Calculated properties

MACE-MPA-0 (machine-learned potential) run on LaIn6 in #125 finished: bulk modulus = 46 GPa